Calculated properties

## In4ZnBa3 (Pmmn, #59)
DFT (r2SCAN) results
volume: 34.9 Å³/atom

## KCrC2O6 (R-3, #148)
r2SCAN+U results
energy above hull: 0.0 meV/atom
density: 2.93 g/cm³